DFT results

At the GGA-PBEsol level, CsLuScCAs (P4mm) (1 + 1 superlattice) shows a formation energy from the elements of -0.39 eV per atom.

At the WC level, ZrMoN2 (P-6m2) (remark: doubtful: it includes the strain energy of another functional's geometry) shows a formation energy from the elements of -1.09 eV per atom.

At the GGA-PBE level, CeLaTa$_2$Se$_2$ (P4mm) shows a formation energy from the elements of -0.61 eV per atom.

At the GGA-PBEsol level, CoNiAgCuSn$_4$ (Pm) (2 + 2 superlattice) shows a formation energy from the elements of -0.10 eV per atom.